Calculated properties

UPd4Sn (F-43m) | DFT (PBEsol) (remark: doubtful) | bulk modulus B: 162 GPa
SrNiMnGe2 (I-4m2), on the lattice of SrPdMnGe2 | SCAN | net magnetization: 0.66 μ_B/atom
tetragonal Sc5PdAl4 (P4/mmm, tetragonal) | PET-OMat-S (machine-learned potential) (remark: without LO-TO splitting) | highest optical phonon frequency at Γ: 277 1/cm
Ge3Si2C (P3m1) | LAK | electronic DOS in a window of about ±0.4 eV centered on the Fermi energy: 0.072 states/eV per atom
trigonal NaLiCuF6 (P-31c, trigonal) | BLYP | degree of spin polarisation around EF: 80.47 % | max. atomic spin moment ms: 0.477 μ_B
rhombohedral Na5AuAs2 (R-3m, rhombohedral) | DFT (PBEsol) | E_form: -0.43 eV per atom
tetragonal Ta2MnOs (P4/mmm, tetragonal) | PET-OMat-S (machine-learned potential) | mean atomic volume: 15.3 A^3/atom
MgLaNi2In2 (P-3m1) | MACE-MPA-0 (machine-learned potential) | VRH shear modulus G: 27.33 GPa | polycrystalline Young's modulus (Hill): 71.83 GPa | c11: 117.7 GPa | c12: 70.45 GPa | c13: 34.90 GPa | c33: 85.21 GPa
monoclinic TeOI2 (P21/c, monoclinic), at p = 1 GPa | rev-vdW-DF2 | me*: 0.89 m_0
triclinic FePt3Ni2 (P-1, triclinic), P-1 ordering | DFT (PBEsol) | mean atomic volume: 13.1 A^3/atom
tetragonal FePdP (P4/nmm, tetragonal) | rVV10 | net magnetization: 0.05 μ_B/atom
rhombohedral HgS (R3m, rhombohedral) | hybrid DFT (HSE06) | theoretical minimum direct energy gap: 0.430 eV | harmonic mean of the directional hole effective masses: 0.145 m_0 [experiment: HgS (cinnabar (alpha), P3121): band gap = 2.1 eV (direct)]
orthorhombic LaNi2In (Pmma, orthorhombic) | MS-PBEl | theoretical electronic band gap: 0.00 eV
tetragonal Na2ZnSiTe4 (I-4, tetragonal) | hybrid DFT (HSE06) | mass density: 4.055 g cm⁻³ | average distance from each atom to its closest neighbor: 2.686 Å | unit-cell edge length a: 7.110 Å | unit-cell edge length c: 10.53 Å | average Si-site bond length (4 nearest neighbors): 2.512 Å
cubic YSn3 | AM05 (remark: doubtful) | electronic DOS in a window of about ±0.2 eV centered on the Fermi energy: 0.474 states/eV per atom
trigonal ZrSe2O6 (P-3m1, trigonal), -1.5% (0001) biaxial strain | r²SCAN+D3(BJ) | unit-cell edge length a: 5.477 Å | unit-cell edge length c: 5.410 Å | mass density: 4.078 g cm⁻³ | average distance from each atom to its closest neighbor: 1.726 Å | shortest O–X distance (X in the first shell): 1.685 Å | maximum distance from O to its first-shell neighbors: 1.685 Å [experiment: unstrained ZrSe2O6 (phase not stated): density = 4.3 g/cm³]
rhombohedral SrHfSb2 (R-3m, rhombohedral) | revTPSS (remark: doubtful: it includes the strain energy of another functional's geometry) | E_form: -0.77 eV per atom
zeta-Ta4C3 (R-3m) | DFT (r2SCAN) | bulk modulus B: 302 GPa
rhombohedral Ni2AuAl4 (R-3m, rhombohedral) | MACE-MPA-0 (machine-learned potential) | E_form: -0.41 eV per atom
BaMn2As2 (I4/mmm), +2% biaxial strain in the (100) plane, other dimensions held | DFT (PBEsol) | net magnetization: 0.00 μ_B/atom
MgV2P2O10 (C2/m), -1% uniaxial strain along [010] | PBEsol+SOC | max. atomic spin moment ms: 0.980 μ_B | largest magnitude of the atomic orbital moment μL: 0.018 μ_B
orthorhombic Fe5Ge2Si (Fmmm, orthorhombic) | hybrid DFT (HSE06) (remark: not the ground state) | net magnetization: 0.00 μ_B/atom
hexagonal Fe2InN (P63/mmc, hexagonal) | SevenNet-0 (machine-learned potential) | E_form: -0.01 eV per atom
cubic CoPt7 (Fm-3m, cubic), +2% (001) biaxial strain | MS0 | mean atomic volume: 14.5 A^3/atom